Computed values

amorphous InGaZnO_x (In/Ga/Zn molar ratio 2/1/3), O atom (bonded to 1 In, 1 Ga and 1 Zn at 1.81 to 2.09 Å), pristine, quenched model 6; r2SCAN with semicore states (remark: such values missed their lab check; a learned potential made the glass); quadrupole coupling C_Q of ¹⁷O 4.13 MHz
Ir growth on Ir(111) by thermal ALD with successive exposures to Ir(hexafluoroacetylacetonate)(CO)2, O2 and CH3OH, doses: 10 Pa for 2 s then 100 Pa for 10 s then 100 Pa for 10 s, with 5 s purges, hfac: hexafluoroacetylacetonate; a mean-field microkinetic model on r2SCAN+rVV10//rev-vdW-DF2 (worse than guessing on published processes) (remark: this model missed its lab check; the model has no sink for the precursor's carbon, so any that stays limits growth); lowest temperature of the ALD window (scanned from 50 to 400 °C) 225 °C
gaseous SnH3(NiPr2), name: (diisopropylamido)trihydridotin; binary-encounter-Bethe (BEB) theory on G0W0 levels//ωB97X-D3(BJ) (remark: this method missed its lab check); peak total electron-impact ionization cross section 25.6 Å²
monoclinic ZrO2, magnesium–carbon defect pair (Mg_Zr–C_O), charge +1, spin 1/2, on the O site with 3 Zr at a mean 2.09 Å, about C1 symmetry, nucleus: O with 4 Zr at 2.14 to 2.33 Å, 2.62 Å from the atom with the most spin; r2SCAN on HSE06 geometries (remark: this charge is never the stable one); quadrupole coupling eQVzz/h of ¹⁷O -0.91 MHz; net spin on the atom (in its Voronoi cell) 0.017 electrons
initially bare tetragonal SrTiO3(001), TiO2-ended, after replacing 5.0 O per nm² by 2 Cl each, removal of one surface atom as TiCl4(g), 1.21 nm² cell; HSE06//r2SCAN+rVV10 (remark: not checked against measurements; a rebuilt layer, which a real surface needn't reach; an upper bound); removal energy (at the easiest site found, with any ligands taken from the surface) 1.87 eV
vacancy on a W site near the hexagonal BN/monolayer WSe2 interface, distance 3.2 Å from interface 2 into the WSe2 monolayer, site bonded to 6 Se atoms; HSE06+D3(BJ) (remark: one site in one model); net spin moment (charge state +1) 3 μB; shortest distance across the vacancy, Se-Se (charge state +1) 3.11 Å; largest Hirshfeld spin of one atom, on Se (charge state +1) 0.35 μB
tetragonal PbTiO3 [P4mm, no. 99], lithium interstitial defect (Li_i), using elemental reference phases for the atomic chemical potentials; rev-vdW-DF2 with HSE06 band edges (remark: a lower state may be missing; not checked against measurements); formation energy with Fermi level in mid gap -1.11 eV; most stable charge with Fermi level in mid gap 1 e
clean W(110) surface, reacted SiI4 (split into Si (on W) and 4 × I (on W)), adsorbate coverage of 0.88 per nm²; r2SCAN on r2SCAN+rVV10 geometries (remark: other products may be lower); work function with the adsorbate 4.11 eV
bimolecular gas-phase exchange SiH3Br + AlH3 → SiH4 + AlH2Br; ωB97X-D3(BJ); activation entropy at 298 K and 1 bar (from separated reactants, singlet path) -129.0 J/(mol K); zero-point contribution to the activation enthalpy (from separated reactants, singlet path) 10.3 kJ/mol
α-quartz SiO2 [P3221], Mg on Si's site next to P on Si's site, net spin 0 μB at charge +1 and 1 μB at charge 0, in a metastable form at charge 0; DFT-HSE06 (remark: it has rearranged away from the named sites); mass-weighted displacement ΔQ between the charge states (+1/0) 12.03 amu^½ Å; largest displacement of an atom between the charge states (+1/0) 1.28 Å
amorphous Al2O3 on amorphous In3GaZn2O8, Al atom (bonded to 5 O at 1.79 to 1.94 Å; 2.3 Å from the defect's centre; 5.5 Å into the amorphous Al2O3 from the other interface) at an O vacancy (charge 0; 4.2 Å into the amorphous Al2O3 from the interface) in a stack; PBEsol ΔSCF on HSE06 geometries (remark: atoms' shifts narrowly missed their lab check; one small model of the interface; the frozen core made Al's shifts 12% off in test molecules); core-level Al 2p binding-energy shift (relative to the mean line inside the amorphous Al2O3 without the defect) -0.02 eV; initial-state part of the Al 2p shift (relative to the mean line inside the amorphous Al2O3 without the defect) 0.14 eV; final-state (screening) part of the Al 2p shift (relative to the mean line inside the amorphous Al2O3 without the defect) -0.16 eV
wurtzite AlN with 8.33% In and 8.33% Y on the cation sublattice, unstressed, disorder represented by a single Al40In4Y4N48 quasirandom cell; HSE06 on r2SCAN+rVV10 geometries (remark: this method missed its lab check); theoretical band gap (counting any defect levels) 4.3 eV
ZrSi2 [Cmcm, no. 63], scandium substituting for zirconium (Sc_Zr), rich limits from the elemental reference phases or the onset of spontaneous vacancy formation, neglecting secondary compound phases; DFT-r2SCAN (remark: not checked against measurements); solution energy (Zr-rich, Sc from bulk Sc) -0.27 eV; solution energy (Si-rich, Sc from bulk Sc) -1.85 eV
amorphous InGaZnO_x (In/Ga/Zn molar ratio 10/1/1), O atom (of a hydroxyl; neighbours Zn at 2.05 Å (which has 5 O), In at 2.26 Å (6 O), In at 2.27 Å (6 O); H at 0.968 Å; 0.97 Å from the defect) at interstitial H (charge +1; as a hydroxyl; nearest metals Zn at 2.5 Å, In at 2.7 Å, In at 2.8 Å, In at 2.8 Å and In at 3.4 Å), 1 eV broadening, energies calibrated against the measured ZnO peak; r2SCAN with half a core hole (remark: such values missed their lab check; a learned potential made the glass); onset of the O K-edge absorption (where the cross-section reaches 0.25 Mb) 533.68 eV; centroid of the O K-edge absorption (over 528 to 548 eV) 539.88 eV; peak energy of the O K-edge absorption (1st of 2 peaks) 536.7 eV; peak energy of the O K-edge absorption (2nd of 2 peaks) 539.9 eV
amorphous In-Zn oxide (In:Zn = 1:3), O atom (bonded to 4 Zn; 2.84 Å from the defect) at an O vacancy with one H 3.2 Å away (charge -1; as H on metal; the missing O was bonded to 4 Zn; the metals nearest to the vacant site are Zn at 1.5 Å, Zn at 1.6 Å, Zn at 2.0 Å, Zn at 2.7 Å and Zn at 3.2 Å); DFT-r2SCAN (remark: not checked against measurements; a learned potential made the glass; it may ionize in a larger cell; metals trap two of the electrons, and in HSE06 such forms are almost never as stable as charge +1; without the cell's charged background, about 0.2 eV higher per unit of positive charge; with the core hole its sign may differ); initial-state O 1s binding-energy shift (relative to its element's mean in the defect-free film) -0.04 eV; initial-state O 1s binding-energy shift (relative to the same atom without the defect) 0.14 eV
amorphous In-Ga-Zn oxide (In:Ga:Zn = 3:1:1), O atom (bonded to 2 In and 1 Zn; 3.11 Å from the defect) at an O vacancy holding one H (charge -1; as H on metal; the missing O was bonded to 2 In and 1 Ga; nearest metals In at 2.0 Å, Ga at 2.2 Å, In at 2.3 Å, In at 3.4 Å and Ga at 3.6 Å); DFT-r2SCAN (remark: such values missed their lab check; a learned potential made the glass; metals trap two of the electrons, and in HSE06 such forms are almost never as stable as charge +1); quadrupole coupling C_Q of ¹⁷O 4.36 MHz; field-gradient asymmetry η 0.69
HfZrO4 [Pc, no. 7], vacancy–scandium defect pair (V_O–Sc_Hf), at an O site coordinated by 2 Hf and 1 Zr (mean distance 2.11 Å), magnetic moment 1 μB in charge state -2 and 0 μB in charge state -3, metastable configuration in charge state -2; HSE06 + one-dimensional multiphonon theory (remark: the pair isn't bound at some charges; depends on where the coupling is taken; such values missed their lab check badly, and real capture can be far faster); direct multiphonon capture cross-section at 300 K (electron capture at charge -2) 1.2e-17 cm²; direct multiphonon capture cross-section at 150 K (electron capture at charge -2) 6.1e-19 cm²; direct multiphonon capture cross-section at 450 K (electron capture at charge -2) 5.5e-17 cm²; direct multiphonon capture coefficient at 300 K (electron capture at charge -2) 1.1e-10 cm³/s; activation energy of the capture cross-section near 300 K (electron capture at charge -2) 0.10 eV
CCCHCCC(ads) → CCHCC(ads) + C2(ads) on IrAl(110) (Al/Ir termination, Al precoverage 15.6 nm⁻²), 1.02 nm² of surface per periodic cell; r2SCAN+rVV10//rev-vdW-DF2 (remark: the same calculation in rev-vdW-DF2 missed its lab check on clean surfaces' barriers; the barrier may be too high, as the path starts above the reactants' lowest state); energy of the transition state less that on the clean surface, both relative to the gas 0.56 eV
HF2⁻-mediated Si–N bond scission in the SiCN model cluster Si(OH)3-N(CH3)SiH3 in water, 3 extra explicit H2O, [etchant] = 1 M, associative pathway; PBE0-D3(BJ)/SMD//B3LYP-D4 (remark: this method missed its lab check); Gibbs energy of the reactant complex relative to the separated reactants (25 °C) 4.1 kJ/mol; Gibbs energy of the first transition state relative to the separated reactants (Si-F forms, 25 °C) 57.8 kJ/mol; Gibbs energy of the intermediate relative to the separated reactants (adduct, 25 °C) -1.4 kJ/mol; Gibbs energy of the second transition state relative to the separated reactants (Si-N breaks, 25 °C) 0.3 kJ/mol; Gibbs energy of the product complex relative to the separated reactants (25 °C) -38.6 kJ/mol
isolated O adatom on Pd(100); DFT-PBEsol; distance to the nearest Pd atom (at its lowest site) 2.12 Å; height above the clean surface's outermost atom (at its lowest site) 0.90 Å; Bader charge (at its lowest site) -0.74 e; magnitude of its Hirshfeld spin moment (at its lowest site) 0.00 μB
shorted metal-insulator-metal capacitor with RuAl(110) electrodes and a wurtzite ZnO(0001) dielectric, 8-cation-layer film, RuAl electrodes (CsCl structure) strained to the film's lattice, monodomain, sharp interfaces; r2SCAN+rVV10 (remark: not checked against measurements; the electrode is strained by up to 6.2%; an electrode reconstructed); out-of-plane strain in the film's middle (relative to the bulk at the same in-plane lattice) 0.3 %
surface reaction MoOCl4_ad → MoOCl3_ad + Cl_ad on Si-terminated Mo3Si(110) in the presence of 5.2 coadsorbed I per nm², 1.35 nm² of surface per periodic cell; r2SCAN+rVV10//rev-vdW-DF2 (remark: the same calculation in rev-vdW-DF2 missed its lab check on clean surfaces' barriers; only an estimate, as no saddle converged); activation barrier from the adsorbed reactant 0.50 eV
AlH2(CH3) adsorbed on Al/Cu-terminated η2-CuAl(001) (axes b < c < a); rev-vdW-DF2 (remark: this method missed its lab check on binding energies); harmonic free energy of adsorption at 10 Pa (200 °C) -0.88 eV; harmonic free energy of adsorption at 10 Pa (300 °C) -0.62 eV; harmonic free energy of adsorption at 10 Pa (400 °C) -0.36 eV
aqueous conversion of [Ta(C6H4O2)2(OH)(H2O)2] (pentagonal bipyramidal, singlet, ligand bound by 4 phenolic O) to [Ta(C6H4O2)(C6H5O2)(OH)2(H2O)] (octahedral, singlet, ligand bound by 3 phenolic O, protonated at phenolic O), balanced by liquid water; ligand, in any protonation state: catecholate; r2SCAN-D4/SMD//B3LYP-D4 with no outer waters (remark: not checked against measurements); standard Gibbs energy change at 25 °C -1.4 kJ/mol